Calculated properties

gas-phase ion-pair formation e⁻ + GeMe2(CF3) → GeMe(CF3)⁻ + CH3⁺ + e⁻ by B2GP-PLYP-D3(BJ)//ωB97X-D3(BJ) (remark: not checked against measurements) → thermodynamic threshold (T = 0 K) 10.44 eV
isolated neutral N–Ni atom pair, ΔE = E_pair − ΣE_atom, lowest electronic state identified by scalar-relativistic r2SCAN (remark: not checked against measurements) → pair interaction energy at an interatomic distance of 0.9 Å 32.78 eV, pair interaction energy at an interatomic distance of 1 Å 17.57 eV, pair interaction energy at an interatomic distance of 1.1 Å 8.296 eV, pair interaction energy at an interatomic distance of 1.2 Å 2.745 eV, pair interaction energy at an interatomic distance of 1.3 Å -0.398 eV, pair interaction energy at an interatomic distance of 1.4 Å -2.010 eV
NH3* → NH2* + H* on Ru(10-15) precovered with 5.9 C2H5/nm², slab area 1.35 × 10⁻¹⁴ cm² per cell by rev-vdW-DF2 (remark: the layer has a lower arrangement that the search missed; the layer rearranges into a higher form than its reference, and a lower one may exist; the search may have missed a lower arrangement of the layer) → N-H separation at the saddle point for the dissociating bond 1.39 Å, ν_imag of the transition state (magnitude, slab frozen) 1194 1/cm, net Bader charge of the adsorbate at the transition state -0.18 e, zero-point vibrational energy correction to the forward reaction barrier -0.21 eV
perovskite SrTiO3 with 1 La for Sr and 1 Al for Ti in 4 formula units, lowest arrangement found, (001) film clamped to the lattice of SrMoO3, space group P1 by r2SCAN+rVV10 (remark: not checked against measurements; for one orientation of the dopants) → relative contribution of O orbitals to the VB edge 0.97, Ti-projected weight of the conduction band edge 0.90, O-projected weight of the conduction band edge 0.07
Al2O3 on arsenic-terminated (001) In0.5Ga0.5As, In atom (bonded to 3 As at 2.55 to 2.56 Å; 4.2 Å from the defect's centre; 5.7 Å into the In0.5Ga0.5As from the interface) at O on As's site with added H (charge +2; 3.0 Å into the In0.5Ga0.5As from the interface) in a stack by r2SCAN ΔSCF on HSE06 geometries (remark: atoms' shifts narrowly missed their lab check; one small model of the interface; the alloy is an ordered stand-in) → ΔE_B(In 3d) with respect to the mean E_B inside the In0.5Ga0.5As without the defect 0.82 eV
zincblende Ga0.75Sc0.25N with 16.7% La cation substitution, relaxed lattice parameters and positions (zero stress), one Ga28Sc12La8N48 SQS, no configurational averaging by HSE06 on r2SCAN+rVV10 geometries (remark: not checked against measurements) → VBM relative to wurtzite, aligned at the anions -0.05 eV, ΔE_c relative to wurtzite (anion-aligned) -0.02 eV
gaseous ZrF4(OMe2)⁻, doublet, anion of: (dimethyl ether)tetrafluorozirconium by ωB97X-D3(BJ) (remark: the ion is at best metastable) → shortest center-to-ligand Zr-F distance 1.986 Å, longest Zr–F distance from the central atom to a ligand 2.033 Å, r(Zr-O) 2.595 Å, smallest angle between two Zr–F bonds at the same Zr atom 95 °, largest F–Zr–F bond angle 154 °, F-Zr-O bond angle (min.) 71 °
In-Ga-O in the amorphous phase (In:Ga at. ratio 3:1), O atom (neighbours In at 2.07 Å (which has 4 O), In at 2.15 Å (6 O), In at 2.20 Å (6 O); 2.83 Å from the defect) at an O vacancy (charge 0; the missing O was bonded to 2 In and 1 Ga; nearest metals Ga at 1.6 Å, In at 2.0 Å, In at 2.2 Å, Ga at 3.0 Å and In at 3.5 Å) by LAK with a full core hole on r2SCAN geometries (remark: such values missed their lab check; a learned potential made the glass) → ΔE_onset (O K-edge XAS, relative to the same atom without the defect) -0.54 eV, O K-edge XAS spectral centroid relative to that of the same atom in the absence of the defect -0.15 eV